First-principles data

DD-PBE0 on HSE06 geometries gives a vacancy of O in hexagonal La2O3 [P-3m1] (charge +1, spin 1/2, on the O site with 6 La at a mean 2.73 Å, about D3d symmetry, nucleus: La with 7 O at 2.35 to 2.75 Å, 3.82 Å from the atom with the most spin, mean of 6 alike) (remark: the isotropic part lacks core polarization) a ¹³⁹La isotropic hyperfine coupling constant of 10.2 MHz and a ¹³⁹La dipolar hyperfine term A_dip (A∥ = A_iso + 2A_dip) of 0.17 MHz.